Calculated properties

vacant O site near the boundary between Al₂O₃ and Al₀.₂₅Ga₀.₇₅N(0001), 1.1 Å into the amorphous Al2O3 from interface 1, the Ga face, (0001), of Al0.25Ga0.75N against Al2O3, total charge 0, reaction: the O vacancy + H2 → 2 H on its cations by r²SCAN+rVV10 (remark: one path at one site in one model; not checked against measurements) -> energy of the final state relative to the neutral site alone and H2 in the gas -1.17 eV
an O vacancy near the interface of SiO2 on relaxed Si0.25Ge0.75(001), 1.4 Å into the amorphous SiO2 from interface 1, total charge 0, reaction: Si-Si + H2 → Si-H + H-Si by HSE06 (remark: one path at one site in one model; the products have a lower arrangement; not checked against measurements) -> energy of the final state relative to the neutral site alone and H2 in the gas 0.88 eV
oxygen vacancy near the interface of germanium (001) with SiO₂, 0.5 Å into the amorphous SiO2 from interface 1, total charge 0, reaction: Si-Ge + H2 → Si-H + H-Ge by r²SCAN+rVV10 (remark: one path at one site in one model; an end point may not be fully relaxed; may include a change elsewhere in the stack; not checked against measurements) -> energy of the final state relative to the neutral site alone and H2 in the gas 0.17 eV
an O vacancy near the interface of HfO2 on Ga-terminated GaAs(001), 0.1 Å into the GaAs from interface 1, the upper cation-terminated (001) face of GaAs against HfO2, total charge 0, reaction: the O vacancy + H2 → 2 H on its cations by HSE06 (remark: one path at one site in one model; the products have a lower arrangement; not checked against measurements) -> energy of the final state relative to the neutral site alone and H2 in the gas 0.77 eV